DFT results

- free-standing (001)-cut slab of Pbca TiO$_{2}$ (brookite) containing 6 layers of metal atoms, pristine surface, indexed using lattice parameters 9.2, 5.4 and 5.1 Å: LDA on r2SCAN+rVV10 geometries (remark: not checked against measurements; these methods wrongly put other TiO2 phases below rutile) energy relative to bulk rutile (P42/mnm) 312.9 meV per cation, relative energy of the corresponding bulk phase (bulk rutile, P42/mnm, taken as zero) -31.7 meV per cation